Simulation summary

r2SCAN ΔSCF on r2SCAN+rVV10 geometries predicts that a surface Ga atom (bonded to 3 As, and to F of the adsorbate; 2.7 Å below the adsorbate-free surface's top heavy atom) beside reacted NF3 (split into F2N (on As) and F (on Ga and In)) on clean (110) surface of In0.5Ga0.5As (adsorption density 0.69 nm⁻²) (remark: its lab check passed, but had no case like this; the alloy is an ordered stand-in; other products may be lower) has a binding energy offset of the gallium 2p3/2 photoemission peak from the substrate's own peak of 0.30 eV, a ΔBE_initial(Ga 2p3/2) vs. substrate peak of -0.04 eV and a screening component of the substrate-referenced gallium 2p3/2 binding-energy shift of 0.34 eV.

PBEsol on HSE06 geometries gives an O vacancy with added H (charge -1; 1.4 Å into the amorphous Al2O3 from the interface; nearest its centre are H at 0.0 Å, Al at 1.7 Å and Al at 1.7 Å) in a stack of amorphous SiO2 capped with amorphous Al2O3 (remark: atoms' shifts narrowly missed their lab check; one small model of the interface; includes a wider rearrangement of the stack) an initial-state ΔBE(Al 2p) due to the defect (single atom, lower ΔBE of 2 site types 1.7 Å from defect center) of -0.26 eV, an initial-state Al 2p BE shift due to the defect for the atom with the higher of 2 distinct values 1.7 Å from its center of 0.20 eV, a change in initial-state O 1s binding energy caused by the defect at one atom 2.3 Å from its centre of 1.61 eV, a change in initial-state O 1s binding energy caused by the defect at one atom 2.4 Å from its centre of -0.48 eV, a defect-induced O 1s BE shift without final-state effects (mean of 2 atoms 2.5 Å from the defect center, lower signed value of the 2 site types there) of 0.06 eV and an initial-state O 1s BE shift due to the defect for the atom with the higher of 2 distinct values 2.5 Å from its center of 0.24 eV.

HSE06 on r2SCAN+rVV10 geometries gives HfO2 (polar orthorhombic, No. 29) doped with La and Ta on 6.25% and 6.25% of the cation sites respectively ((001) film with ε_xx = ε_yy = +2% in the film plane, one Hf28La2Ta2O64 SQS supercell, homogeneous reversal via space group Pbcm, O atoms traversing the cation planes) a theoretical energy band gap (at the transition state) of 5.0 eV.

DD-RSH-CAM gives Mo-site Pt (Pt_Mo) in 2H-molybdenum diselenide a most positive stable charge of 1 e.

r²SCAN gives the O–F complex (O_C–F_i) in 4H-silicon carbide (P63mc) (4H polytype, charge 0, Cs symmetry, atom: the defect's F, with 2 Si and 1 O as neighbours) (remark: may depend on the cell's size and k-points) a largest eigenvalue of the on-site force-constant matrix (all other atoms held fixed) of 19.7 eV/Å², an on-site force constant along the intermediate principal axis (all other atoms fixed) of 12.6 eV/Å² and a minimum principal value of the onsite force-constant tensor Φ_ii (all other atoms clamped) of 5.20 eV/Å².

HISS predicts that Si4O5N2/Si(001) interface with a nearby oxygen vacancy (at a depth of 4.7 Å in amorphous Si4O5N2 from interface 1) (remark: one site in one model; the defect moves or rebonds away from this site; its rebonding leaves an atom further out short of a bond; the same calculation in HSE06 missed its lab check) has an E_t − E_v (+1/0), Si of 0.73 eV.

HSE06-D3(BJ)//r2SCAN+rVV10 with a CCSD(T) cluster correction gives the etch step (*N)2(*NH)SiF + HF(g) → (*N)2SiF2···*NH2 (HF adding across the Si-N back bond (to *NH); biaxially strained by +4%) on β-Si3N4(0001) with a mixed termination of 6.0 NH2 nm⁻² and 6.0 NH nm⁻² (in-plane cell area of 1.62 nm²) (remark: r2SCAN+rVV10 missed its lab check on barriers; a higher saddle may lie on the way) an activation energy E_a with respect to the adsorbed reactant state of 1.49 eV.

HSE06 on r2SCAN geometries gives a Zn atom (bonded to 4 O; 3.18 Å from the defect) at an O vacancy with one H 2.8 Å away (charge -1; as H on metal; the missing O was bonded to 1 Ga and 2 Zn; the metals nearest to the vacant site are Zn at 1.5 Å, Ga at 1.6 Å, Zn at 1.9 Å, Zn at 3.2 Å and Zn at 3.5 Å) in amorphous gallium-zinc oxide (1:5 Ga:Zn) (remark: such values missed their lab check; a learned potential made the glass; metals trap two of the electrons, and in HSE06 such forms are almost never as stable as charge +1) a zinc-67 quadrupolar coupling C_Q of -20.1 MHz.

HSE06 ΔSCF on r2SCAN+rVV10 geometries predicts that a C atom (in C3H7O; bonded to 3 H and C; one of 2 alike) of the adsorbed product of the step Ti(OiPr)4 → Ti(OiPr)3* + OiPr* on adsorbate-free wurtzite-type ZnO(10-10) (adsorption density 0.75 nm⁻²) (remark: its lab check passed, but had no case like this; the product may have lower forms) has a C 1s BE (vs. E_vac of the adsorbate-free surface, one-point calibration to experiment) of 289.84 eV.

HISS gives the H-decorated V_O near the interface between the (001) face of monoclinic HfO2 and amorphous SiO2 (at a depth of 0.6 Å in amorphous SiO2 from interface 1) (remark: one site in one model; the passivant doesn't stay bonded at the defect; not checked against measurements) an energy gain on capture of a free H atom (positive if bound) without change of the charge state +2 of 0.38 eV.

DD-r2SCAN gives the Ca–Ca complex (Ca_Al–Ca_Al) in wurtzite aluminum nitride (P63mc) (charge-state-specific ground-state geometry) (remark: the spin is unsure; not checked against measurements) a lowest principal elastic dipole moment at charge +1 and E_F = E_v (positive sign: defect expands the lattice) of 30.5 eV, a middle principal elastic dipole moment at charge +1, Fermi level at VBM (sign convention: positive expands the crystal) of 33.8 eV and a P_max(q = +1, E_F = E_VBM), largest eigenvalue of the elastic dipole tensor (positive = expansion) of 35.7 eV.

r²SCAN predicts that Al-site Ag (Ag_Al) in alpha-alumina (net spin moment: 0 μB for charge +2, 1 μB for charge +1) has a configuration-coordinate difference ΔQ between the q = +2 and q = +1 equilibrium geometries of 1.11 amu^½ Å and a largest atom displacement on changing charge state, +2/+1 of 0.11 Å.

rev-vdW-DF2 gives the reaction Ni(dmap)2* → Ni(CH3N(CH3)CHCH(CH3)O)(dmap)* + H* on Ni/Si-terminated NiSi(111) precovered with 3.9 I per nm² (1.54 nm² cell, dmap: 1-dimethylamino-2-propoxide) (remark: the barrier may be far too high, as the path may not begin at the reactant's lowest pose; the layer rearranges into a higher form than its reference, and a lower one may exist) a C-H separation at the saddle point for the dissociating bond of 2.29 Å, a modulus of the imaginary harmonic frequency of the transition structure on a rigid slab of 109 1/cm, a net Bader charge on the adsorbate in the activated complex of -1.30 e and a zero-point energy contribution to the forward activation barrier of -0.12 eV.

r²SCAN gives a Ga atom (bonded to 3 O and 1 H; to 4 O without the defect; 1.74 Å from the defect) at an O vacancy holding one H (charge +1; as H on metal; the missing O was bonded to 2 Ga and 1 Zn; nearest metals Ga at 2.0 Å, Ga at 2.0 Å, Zn at 2.6 Å, Ga at 3.1 Å and Ga at 3.3 Å) in amorphous gallium-zinc oxide (5:1 Ga:Zn) (remark: such values missed their lab check; a learned potential made the glass) a C_Q(⁷¹Ga) of 26.3 MHz and an EFG tensor asymmetry of 0.55.

harmonic transition-state theory on optB88-vdW//rev-vdW-DF2 gives HCHO(a) → CH2(a) + O(a) on Rh(111) precovered with 1.3 hexafluoroacetylacetonato ligands/nm² (1.57 nm² cell, hfac: hexafluoroacetylacetonate) (remark: the same calculation in rev-vdW-DF2 missed its lab check on clean surfaces' barriers) a lg(k_fwd/s⁻¹) at 200 °C of 2.3, a lg(k_fwd/s⁻¹) at 300 °C of 4.3, a lg(k_fwd/s⁻¹) at 400 °C of 5.6 and a base-10 logarithm of the per-site reverse rate constant in s⁻¹ at 300 °C and unit coverages of 2.2.

ωB97M-V/SMD//B3LYP-D4 with no outer waters predicts that the aqueous conversion of [Cd(C2H5O7P2)(H2O)4]⁻ (octahedral, singlet, ligand bound by 2 phosphoryl O, protonated at alcohol O and phosphoryl O) to [Cd(C2H5O7P2)(H2O)3]⁻ (trigonal bipyramidal, singlet, ligand bound by 2 phosphoryl O, protonated at alcohol O and phosphoryl O) (balanced by liquid water; ligand, in any protonation state: 1-hydroxyethane-1,1-diphosphonate) (remark: not checked against measurements) has a standard-state Gibbs free energy change (25 °C) of 11.8 kJ/mol.

r²SCAN predicts that Ru_i migration in rhombohedral lanthanum aluminate (path: the lowest for long-range travel, charge +1) (remark: rough, as the host's stress is far from linear; a rival form or path lies close; the supercell may bias an open shell's anisotropy; an unconfirmed saddle; depends on the cell's size; not checked against measurements) has a lowest eigenvalue of the saddle-point elastic dipole tensor relative to the orientation-averaged ground state (positive for lattice expansion) of -7.2 eV, an intermediate principal value of the saddle-point elastic dipole tensor relative to the orientation-averaged ground state (positive = expansive) of 8.9 eV and a highest principal value of the activation elastic dipole tensor (saddle point minus orientation-averaged ground state, positive for expansion) of 16.6 eV.

rev-vdW-DF2//r2SCAN+rVV10 predicts that the ligand transfer O* + GeF4 → O-GeF3* + F*, which hands F to a top Hf atom (originally bonded to 6 O) on HfO2(-111) (monoclinic phase, bare surface) (cell area 1.31 nm²) (remark: not checked against measurements; the ligand ends on another atom) has a reaction energy ΔE = E(product) − E(separated reactants), most favorable site found of -2.61 eV.

HSE06 gives the Cd–Mg complex (Cd_Ga–Mg_Ga) in zinc-blende gallium phosphide (F-43m) (charge -1, spin 1/2, about Cs symmetry, nucleus: P with 3 Ga at 2.33 to 2.35 Å and 1 Mg at 2.48 Å, 3.89 Å from the atom with the most spin) an integrated spin magnetization in the atom's Voronoi volume of 0.076 electrons, an atomic s spin population ρ_s (PAW sphere) of 0.003 electrons and a local p-channel spin population (PAW-sphere projection) of 0.047 electrons.

r2SCAN+rVV10//rev-vdW-DF2 predicts that CH3CHI adsorbed on Ir(111) precovered with 4.8 I per nm² (1.03 nm² cell) (remark: the same calculation in rev-vdW-DF2 missed its lab check on clean surfaces; an adsorbed state may be short-lived) has an E_form (ref. CH4(g), HI(g), H2(g)) of 1.34 eV.

r²SCAN gives an O atom (neighbours Ga at 1.82 Å (which has 4 O), In at 2.11 Å (5 O), In at 2.35 Å (5 O); 2.78 Å from the defect) at interstitial H (charge -1; as H on metal; nearest metals Ga at 1.6 Å, Ga at 2.1 Å, In at 3.1 Å, Ga at 3.3 Å and Ga at 3.4 Å) in a-In–Ga–Zn–O with cation ratio In:Ga:Zn = 1:4:1 (remark: not checked against measurements; a learned potential made the glass; usually not the lowest form at this charge; includes a lasting rearrangement of the glass; without the cell's charged background, about 0.2 eV higher per unit of positive charge; with the core hole its sign may differ) an O 1s XPS binding energy shift (initial-state approximation) referenced to the mean of all O sites in the defect-free film of -0.32 eV and an initial-state O 1s core-level shift (CLS) from the same atom's binding energy in the pristine structure of -0.80 eV.

HSE06-D3(BJ) on r2SCAN+rVV10 geometries gives one Ar atom on free-standing graphene with a trivacancy (remark: r2SCAN+rVV10 missed its lab check on the few such cases measured; partly strain, at r2SCAN+rVV10's lattice constant) an energy at the translocation transition state relative to the isolated gas species and membrane of 4.65 eV.

r²SCAN gives N on O's site near the interface of amorphous SiO2 on amorphous InGaZnO4 (1.3 Å into the amorphous SiO2 from interface 1) (remark: one site in one model; one charge is only metastable; the same calculation in HSE06 missed its lab check) a trap energy E_T − E_V for the +1/0 transition, with respect to the a-InGaZnO4 valence band of -0.08 eV.

r²SCAN predicts that Ga substituting for Si near the Si3N4/Al0.25Ga0.75N interfaces on both polar faces (4.0 Å into the amorphous Si3N4 from interface 1, the metal face, (0001), of Al0.25Ga0.75N against Si3N4, at a site bonded to 4 N, Fermi level at the VBM of Al0.25Ga0.75N, against α-Ga and Si) (remark: one site in one model; its rebonding leaves an atom further out short of a bond; not checked against measurements) has an E_form(q = +1) of 3.77 eV.

r2SCAN on HSE06 geometries gives the Al–vacancy complex (Al_Y–Va_O) in bixbyite yttrium oxide (charge +1, spin 1/2, on the Y site with 6 O at a mean 2.28 Å, about C1 symmetry, nucleus: Y with 5 O at 2.21 to 2.37 Å, with the most spin) (remark: hardly checked against measurements for such a metal; the orbital term is left out, and may be large; the isotropic part lacks core polarization) an A_iso(⁸⁹Y) of -88.9 MHz and an A_dip(⁸⁹Y) (A∥ = A_iso + 2A_dip) of -6.65 MHz.

r2SCAN+rVV10 predicts that the etch step *NH + HCl(g) → Cl (on 2 Mo) + *NH-H (HCl splitting its H-Cl bond; once the site has reacted with 1 HCl) on bare (001) face of beta-phase Mo2N (cell area 1.44 nm²) (remark: not checked against measurements; a barrierless path may exist; a higher saddle may lie on the way; a lower path may exist; r2SCAN+rVV10's magnetism here may be an artefact; the saddle covers only a later part of the step; the surface is metastable, as it has a lower form) has a forward activation energy, relative to the initial state (IS) of 1.32 eV and a transition-state energy relative to the separated reactants of -1.16 eV.

r2SCAN+rVV10//rev-vdW-DF2 predicts that the reaction (CH3)3CNH2* → (CH3)3CNH* + H* on Mo(110) precovered with 2.3 (EtCp) per nm² (1.75 nm² cell) (remark: the same calculation in rev-vdW-DF2 missed its lab check on clean surfaces' barriers; the clean surface's cell may differ in width) has a coverage-induced shift of the transition-state energy from its clean-surface value, both relative to the gas phase of 0.73 eV.

TASK on r2SCAN+rVV10 geometries gives a shorted MFM stack of RhAl(110)/o-HfO2(001) (Pca21)/RhAl(110) (thickness 8 cation planes, CsCl-structured RhAl strained in plane to the ferroelectric, atomically sharp interfaces, monodomain, polarization with respect to the cubic fluorite phase) (remark: not checked against measurements) an electric field across the film thickness (negative when opposing the polarisation) of 4.0 MV/cm.

collision theory for hard spheres 5 Å across predicts that the gas-phase abstraction SiH(N(CH3)2)3 + Cl → Si(N(CH3)2)3 + HCl (remark: not checked against measurements; no saddle was found, and the real rate may be far lower) has a log10 of an upper bound on the high-pressure-limit rate coefficient in cm³ molecule⁻¹ s⁻¹ at 100 °C of -9.4, a log10 of an upper bound on the high-pressure-limit rate coefficient in cm³ molecule⁻¹ s⁻¹ at 200 °C of -9.3, a log10 of an upper bound on the high-pressure-limit rate coefficient in cm³ molecule⁻¹ s⁻¹ at 300 °C of -9.3 and a log10 of an upper bound on the high-pressure-limit rate coefficient in cm³ molecule⁻¹ s⁻¹ at 400 °C of -9.3.

RPBE ΔSCF on r2SCAN+rVV10 geometries predicts that a C atom (bonded to H and 2 C, and to Co of the surface; one of 2 alike) of intact adsorbed Mo(C6H6)2 on pristine Co(0001) (adsorption density 1.19 nm⁻²) (remark: its lab check passed, but had no case like this; partly dissociated, with a bond stretched by over 18%) has a C 1s core-level binding energy relative to E_F (calibrated against one experimental peak) of 283.80 eV.

r2SCAN+rVV10//rev-vdW-DF2 gives O3 on Ru(0001) precovered with C5HF6O2 (hfac) at 1.3 per nm² (1.59 nm² cell, hfac: hexafluoroacetylacetonate) (remark: the same calculation in rev-vdW-DF2 missed its lab check on clean surfaces; an adsorbed state may be short-lived; only a state on top of the layer, and a chemisorbed one may have been missed; it may split as it lands) a surface binding energy of the adsorbate, E_b (negative if bound) of -0.27 eV.

optB88-vdW//rev-vdW-DF2 gives Si2Cl6* → SiCl2SiCl3* + Cl* on Si-terminated C54-TiSi2(111) with preadsorbed CH3CH(CH3)O at 3.7 nm⁻² (A = 1.36 nm²) (remark: the same calculation in rev-vdW-DF2 missed its lab check on clean surfaces' barriers; the surface itself rearranges; the barrier may be too low, as DFT didn't follow the whole path) an energy barrier for the surface reaction from the adsorbed initial state of 0.79 eV and a transition-state level on the energy profile, with the gas-phase reactant as zero of -0.02 eV.